Calculated properties

r²SCAN with HSE06 band edges gives Se on O's site in alpha-quartz SiO2 (P3221) a zero-phonon line for electron capture in charge state +1 of 5.61 eV, a Franck–Condon relaxation energy on electron trapping by the +1 charge state of 0.99 eV, an average phonon energy ⟨ħω⟩ for electron trapping at a defect of charge +1 of 85 meV, a HR factor S, lower limit (e⁻ capture, charge state +1) of 11.7, a classical electron capture barrier ΔEb (initial charge +1) of 5.40 eV and a PL FWHM (300 K, electron capture, initial charge +1) of 0.71 eV. DD-RSH-CAM gives Sr on Si's site in GeSi3 (P-4m2) (an ordered alloy, on the 2g site with 2 Si + 2 Ge neighbours at a mean 2.38 Å) (remark: may be too deep; a charge may not be stable; this method missed its lab check on levels) a 0–0 transition energy for hole capture starting from charge state -1 of 0.63 eV, a relaxation energy for hole capture in charge state -1 of 0.05 eV, an emission peak energy for radiative hole capture in charge state -1 of 0.58 eV and a PL FWHM (300 K, hole capture, initial charge -1) of 0.12 eV. r²SCAN with HSE06 band edges + a polaron self-interaction correction predicts that Al incorporated on the Hf sublattice (Al_Hf) in baddeleyite-type hafnium oxide (remark: a charge may not be stable; this method missed its lab check on levels) has a zero-phonon line for electron capture in charge state 0 of 4.53 eV, a Franck–Condon relaxation energy on electron trapping by the 0 charge state of 1.26 eV, an average phonon energy ⟨ħω⟩ for electron trapping at a defect of charge 0 of 50 meV, a HR factor S, lower limit (e⁻ capture, charge state 0) of 25.2, a classical electron capture barrier ΔEb (initial charge 0) of 2.13 eV and a PL FWHM (300 K, electron capture, initial charge 0) of 0.68 eV. DD-RSH-CAM gives vanadium (V, which isn't a vacancy) on Sn's site in rutile SnO2 (P42/mnm) (remark: this method missed its lab check on levels) a zero-phonon line for electron capture in charge state +1 of 2.88 eV, a Franck–Condon relaxation energy on electron trapping by the +1 charge state of 0.98 eV, an average phonon energy ⟨ħω⟩ for electron trapping at a defect of charge +1 of 82 meV, a HR factor S, lower limit (e⁻ capture, charge state +1) of 12.0, a classical electron capture barrier ΔEb (initial charge +1) of 0.91 eV and an emission peak energy for radiative electron capture in charge state +1 of 1.89 eV. DFT-HSE06 gives interstitial Cr in 2H-MoS2 (P63/mmc) (remark: a lower state may be missing; this method missed its lab check on levels) a zero-phonon line for electron capture in charge state +2 of 1.13 eV, a Franck–Condon relaxation energy on electron trapping by the +2 charge state of 0.07 eV, an emission peak energy for radiative electron capture in charge state +2 of 1.06 eV and a PL FWHM (300 K, electron capture, initial charge +2) of 0.14 eV. r²SCAN with HSE06 band edges gives N incorporated on the O sublattice (N_O) in bixbyite indium oxide (remark: this method missed its lab check on levels) a 0–0 transition energy for hole capture starting from charge state -1 of 2.04 eV, a relaxation energy for hole capture in charge state -1 of 0.76 eV, an average phonon energy ⟨ħω⟩ for hole trapping at a defect of charge -1 of 44 meV, a Huang–Rhys factor (lower bound) for hole capture in the -1 charge state of 17.1, a classical barrier ΔEb for non-radiative hole capture in the -1 charge state of 0.54 eV and a PL FWHM (300 K, hole capture, initial charge -1) of 0.52 eV. r²SCAN with HSE06 band edges predicts that Cu incorporated on the Ti sublattice (Cu_Ti) in tetragonal perovskite barium titanate (remark: the perfect host is probably unstable at 0 K; this method missed its lab check on levels) has a zero-phonon line for electron capture in charge state -1 of 2.12 eV, a Franck–Condon relaxation energy on electron trapping by the -1 charge state of 1.00 eV, an average phonon energy ⟨ħω⟩ for electron trapping at a defect of charge -1 of 65 meV, a HR factor S, lower limit (e⁻ capture, charge state -1) of 15.5, a classical electron capture barrier ΔEb (initial charge -1) of 0.32 eV and a PL FWHM (300 K, electron capture, initial charge -1) of 0.65 eV. r²SCAN with HSE06 band edges predicts that Cr incorporated on the Hf sublattice (Cr_Hf) in HZO (No. 65) (remark: this method missed its lab check on levels) has a zero-phonon line for electron capture in charge state 0 of 3.67 eV, a Franck–Condon relaxation energy on electron trapping by the 0 charge state of 0.96 eV, an average phonon energy ⟨ħω⟩ for electron trapping at a defect of charge 0 of 78 meV, a HR factor S, lower limit (e⁻ capture, charge state 0) of 12.3, a classical electron capture barrier ΔEb (initial charge 0) of 1.92 eV and a PL FWHM (300 K, electron capture, initial charge 0) of 0.67 eV. DD-RSH-CAM gives Cl on Se's site in monoclinic As2Se3 (P21/c) (on the 4e site with 2 As neighbours at a mean 2.41 Å) (remark: this method missed its lab check on levels) a 0–0 transition energy for hole capture starting from charge state 0 of 1.15 eV, a relaxation energy for hole capture in charge state 0 of 0.54 eV, an average phonon energy ⟨ħω⟩ for hole trapping at a defect of charge 0 of 12 meV, a Huang–Rhys factor (lower bound) for hole capture in the 0 charge state of 43.5, a classical barrier ΔEb for non-radiative hole capture in the 0 charge state of 0.17 eV and an emission peak energy for radiative hole capture in charge state 0 of 0.61 eV. DFT-HSE06 predicts that interstitial Mg in ZrO2 (P42/nmc) (remark: a lower state may be missing; this method missed its lab check on levels) has a 0–0 transition energy for hole capture starting from charge state +1 of 5.26 eV, a relaxation energy for hole capture in charge state +1 of 1.01 eV, an average phonon energy ⟨ħω⟩ for hole trapping at a defect of charge +1 of 69 meV, a Huang–Rhys factor (lower bound) for hole capture in the +1 charge state of 14.7, a classical barrier ΔEb for non-radiative hole capture in the +1 charge state of 4.45 eV and an emission peak energy for radiative hole capture in charge state +1 of 4.25 eV. r²SCAN+rVV10 with HSE06 band edges gives Al incorporated on the Ge sublattice (Al_Ge) in alpha-germanium telluride (No. 160) (remark: a charge may not be stable; this method missed its lab check on levels) a 0–0 transition energy for hole capture starting from charge state -1 of 0.41 eV, a relaxation energy for hole capture in charge state -1 of 0.09 eV and a PL FWHM (300 K, hole capture, initial charge -1) of 0.16 eV. r²SCAN+rVV10 with HSE06 band edges predicts that a Pt interstitial (Pt_i) in indium phosphide (remark: a lower state may be missing) has a zero-phonon line for electron capture in charge state +1 of 0.95 eV, a Franck–Condon relaxation energy on electron trapping by the +1 charge state of 0.17 eV, an average phonon energy ⟨ħω⟩ for electron trapping at a defect of charge +1 of 26 meV, a HR factor S, lower limit (e⁻ capture, charge state +1) of 6.7, a classical electron capture barrier ΔEb (initial charge +1) of 0.87 eV and a PL FWHM (300 K, electron capture, initial charge +1) of 0.23 eV. DFT-HSE06 predicts that Si on Zn's site in ZnTe (F-43m) (remark: a charge may not be stable) has a zero-phonon line for electron capture in charge state +1 of 1.27 eV, a Franck–Condon relaxation energy on electron trapping by the +1 charge state of 0.49 eV, an emission peak energy for radiative electron capture in charge state +1 of 0.78 eV and a PL FWHM (300 K, electron capture, initial charge +1) of 0.38 eV. DFT-HSE06 gives Ni incorporated on the Ga sublattice (Ni_Ga) in beta-gallium oxide (Wyckoff letter i, multiplicity 4, bonded to 6 O, mean bond length 2.00 Å) (remark: this method missed its lab check on levels) a zero-phonon line for electron capture in charge state 0 of 2.45 eV, a Franck–Condon relaxation energy on electron trapping by the 0 charge state of 1.12 eV, an average phonon energy ⟨ħω⟩ for electron trapping at a defect of charge 0 of 77 meV, a HR factor S, lower limit (e⁻ capture, charge state 0) of 14.5, a classical electron capture barrier ΔEb (initial charge 0) of 0.40 eV and an emission peak energy for radiative electron capture in charge state 0 of 1.33 eV. r²SCAN+rVV10 with HSE06 band edges gives a Zn interstitial (Zn_i) in h-boron nitride (remark: a lower state may be missing) a zero-phonon line for electron capture in charge state +1 of 2.76 eV, a Franck–Condon relaxation energy on electron trapping by the +1 charge state of 0.71 eV, an average phonon energy ⟨ħω⟩ for electron trapping at a defect of charge +1 of 72 meV, a HR factor S, lower limit (e⁻ capture, charge state +1) of 9.9, a classical electron capture barrier ΔEb (initial charge +1) of 1.48 eV and a PL FWHM (300 K, electron capture, initial charge +1) of 0.56 eV. r²SCAN with HSE06 band edges + a polaron self-interaction correction gives Al incorporated on the Si sublattice (Al_Si) in sinoite (disilicon dinitride oxide) (remark: this method missed its lab check on levels) a zero-phonon line for electron capture in charge state 0 of 5.19 eV, a Franck–Condon relaxation energy on electron trapping by the 0 charge state of 0.99 eV, an average phonon energy ⟨ħω⟩ for electron trapping at a defect of charge 0 of 95 meV, a HR factor S, lower limit (e⁻ capture, charge state 0) of 10.4, a classical electron capture barrier ΔEb (initial charge 0) of 4.44 eV and a PL FWHM (300 K, electron capture, initial charge 0) of 0.74 eV.